BEEF-vdW on rev-vdW-DF2 geometries run on Si(100)-(2×1), with one H on each dimer atom, ordered monolayer of the alkene C13H27N (Si-H* + R-CH=CH2 → Si-CH2CH2R*, R = 11-aminoundecyl), 3.38 molecules per nm², 2 per cell (remark: this kind of calculation missed its lab check; such changes were mostly too negative) finished: change in work function on coating (the step in the vacuum level, with no band bending) = -1.37 eV
HSE06 on r²SCAN geometries run on reduced-density amorphous InGaZnO4 (ρ = 4.75 g cm⁻³), O atom (bonded to 1 Ga and 2 Zn; 2.73 Å from the defect) at an O vacancy (charge 0; the missing O was bonded to 2 In and 1 Ga; nearest metals Ga at 1.4 Å, In at 1.7 Å, In at 2.3 Å, Ga at 3.3 Å and Zn at 3.8 Å) (remark: such values missed their lab check; a learned potential made the glass) finished: quadrupole coupling C_Q of ¹⁷O = 4.64 MHz
binary-encounter-Bethe (BEB) theory on Hartree-Fock orbitals with an ωB97M-V threshold run on gaseous PtMe(cod), name: (1,5-cyclooctadiene)(methyl)platinum (remark: not checked against measurements; Hartree-Fock's electronic state may differ from DFT's) finished: total electron-impact ionization cross section at 50 eV = 26.8 Å², total electron-impact ionization cross section at 70 eV = 28.4 Å², total electron-impact ionization cross section at 100 eV = 27.7 Å², total electron-impact ionization cross section at 200 eV = 22.0 Å², total electron-impact ionization cross section at 500 eV = 13.0 Å², total electron-impact ionization cross section at 1000 eV = 7.87 Å²
ωB97M-V/SMD//B3LYP-D4 run on second transition state in the aqueous oxidation of the Si-Si bond of SiH2F-SiH3 (a cluster model of silicon) by H2O2, 3 further explicit waters, etchant at 1 mol/L, multistep oxidation; at this point: 2 Si-O bonds form, Si-Si breaks, O-O breaks and 2 H transfers finished: Si-Si Wiberg bond order (bond to the leaving group) = 0.69, intrinsic atomic orbital charge on the central Si = 1.05 e, intrinsic atomic orbital charge on the leaving Si = 0.36 e, Si-O Wiberg bond order (forming bond) = 0.05
r²SCAN+rVV10 run on unsupported (111) nanosheet comprising 8 cationic layers of orthorhombic Pca21-ZrO2, polarization along c, H2O adsorbed on both sides, 4 per side per 46 Å² surface cell (remark: not checked against measurements) finished: mean bond length of OH bound to 2 cations (at the polarization's negative face) = 2.15 Å, mean Bader charge of OH bound to 2 cations (at the polarization's negative face) = -0.69 e, mean Bader charge of H2O bound to no cations (at the polarization's negative face) = 0.01 e, mean bond length of H2O bound to 1 cation (at the polarization's negative face) = 2.30 Å, mean Bader charge of H2O bound to 1 cation (at the polarization's negative face) = 0.00 e
scalar-relativistic r²SCAN run on pair of neutral Zr and Pb atoms in vacuum, positive sign corresponds to δ+ on Pb, lowest electronic state obtained finished: dipole moment (0.35 Å apart) = -3.21 D, dipole moment (0.4 Å apart) = -3.88 D, dipole moment (0.45 Å apart) = -1.59 D, dipole moment (0.5 Å apart) = -2.46 D, dipole moment (0.6 Å apart) = -5.02 D, dipole moment (0.7 Å apart) = -5.51 D
harmonic transition-state theory on r²SCAN+rVV10//rev-vdW-DF2 run on splitting of surface-bound SiBrCl into surface-bound SiCl and one bromine adatom on the silicon/titanium-terminated (131) face of C54 TiSi2 (a-axis shortest, c-axis longest) (remark: the same calculation in rev-vdW-DF2 missed its lab check on barriers; further bonds break past the saddle) finished: log10 of the forward rate constant in s⁻¹ (200 °C) = 12.1, log10 of the forward rate constant in s⁻¹ (300 °C) = 12.1, log10 of the forward rate constant in s⁻¹ (400 °C) = 12.1, log10 of the backward rate constant in s⁻¹ (300 °C, per site at unit coverages) = 10.3
RPBE//rev-vdW-DF2 run on Al(N(CH3)2)(Me-amd) adsorbed on Al/Ni-terminated NiAl(110), Me-amd: N,N'-dimethylacetamidinate (remark: the same calculation in rev-vdW-DF2 missed its lab check) finished: formation energy (against Al(s), CH4(g), NH3(g) and H2(g)) = 5.68 eV
harmonic transition-state theory on optB88-vdW//rev-vdW-DF2 run on reaction Mo(N(CH3)2)4* → Mo(CH3NCH2)(N(CH3)2)3* + H* on Mo(110) precovered with 3.4 N(CH3)2 per nm², in-plane cell area 1.75 nm² (remark: the same calculation in rev-vdW-DF2 missed its lab check on clean surfaces' barriers; the barrier may be too low, as DFT didn't follow the whole path; may be too fast, as any rise to the separated fragments isn't counted) finished: log10 of the forward rate constant in s⁻¹ (200 °C) = 11.3, log10 of the forward rate constant in s⁻¹ (300 °C) = 11.6, log10 of the forward rate constant in s⁻¹ (400 °C) = 11.8, log10 of the reaction probability per collision from the gas (300 °C, if the layer doesn't block it) = -4.2
r²SCAN+rVV10 run on α-cristobalite SiO2(101) surface with 4.9 single silanol groups per nm², surface O atom (bonded to Si, and to Mo of the adsorbate; 0.4 Å below the adsorbate-free surface's top heavy atom) beside the adsorbed product of the step O-MoCl4* + HCOOH → O-MoCl3(O2CH)* + HCl (earlier: MoCl5 binds at O-H and loses Cl as HCl), adsorbed at a surface density of 0.61 × 10¹⁴ per cm² (remark: the product may have lower forms) finished: bond length O-Si = 1.68 Å, bond length O-Mo (to the adsorbate) = 1.79 Å
PBEsol (partly with r²SCAN force constants) + T-matrix and Boltzmann transport run on diamond (carbon), substitutional Zr impurity, neutral, defect concentration 1 × 10²⁰ cm⁻³ (remark: the same calculation in r2SCAN missed its lab check; from a small supercell, whose images affect the defect strongly) finished: lattice thermal conductivity at 200 K = 677 W/(m K), lattice thermal conductivity at 400 K = 384 W/(m K), lattice thermal conductivity at 600 K = 345 W/(m K)
PBEsol on rescaled r²SCAN geometries run on cubic copper (Fm-3m), Ru_Cu–S_Cu defect pair, 2.30 Å pair in a 108-site cell, parent sites 2.53 Å apart, 4 host atoms common to both first shells (remark: the same calculation in r2SCAN missed its lab check on indium's pairs in Cu and Ag) finished: binding energy (positive if they attract) = 0.217 eV
RPBE run on gallium(III) arsenide (F-43m), ordered alloy with Sb substituting for 1 of 4 As atoms, Ga4As3Sb (P-43m), uncharged cell finished: mean lattice constant a (of the host's cell) = 5.930 Å
r2SCAN meta-GGA run on cubic boron arsenide, F substituting for As, off-site F, q = +1, total spin moment 1 μB finished: distance from F to B (the nearest B among the neighbors of F and of its starting site) = 1.43 Å, stretching force constant between F and B (the nearest B among the neighbors of F and of its starting site) = 17.8 eV/Å², distance from F to B (the 2nd nearest B among the neighbors of F and of its starting site) = 2.66 Å, stretching force constant between F and B (the 2nd nearest B among the neighbors of F and of its starting site) = 0.1 eV/Å², distance from F to B (the 3rd to 4th nearest B among the neighbors of F and of its starting site) = 2.69 Å, stretching force constant between F and B (the 3rd to 4th nearest B among the neighbors of F and of its starting site) = 0.3 eV/Å²
r²SCAN+rVV10 on rescaled rev-vdW-DF2 geometries run on substitutional Cl at the Si site 0.4 Å below the Sc-terminated ScSi(010) surface, axes c < a < b, Cl relaxes off the site (remark: the same calculation in rev-vdW-DF2 missed its lab check on pure metals) finished: substitution energy (Cl taken from gaseous HCl minus ½ H2, Si returned to solid Si) = -1.17 eV
r²SCAN with HSE06 band edges run on bixbyite In2O3 (Ia-3), interstitial Ni (remark: a lower state may be missing; a charge may not be stable; an unsure finite-size correction; the carriers may be the host's own; such peaks were too low in GaN) finished: emission peak if radiative (electron capture at charge +3) = 1.41 eV